Calculated properties

Within PBE0-D3(BJ)//ωB97X-D3(BJ), dissociative electron attachment to gas-phase Zn(allyl) yielding allyl⁻ and Zn (remark: not checked against measurements) is found to have a thermodynamic threshold energy at 0 K of -0.30 eV.